First-principles data

V₂WMn₂ (R3̄m) was studied in HSE06 (remark: doubtful: a missing or small moment may come from starting with too little spin, or none), where its formation energy equals 0.7 eV/atom.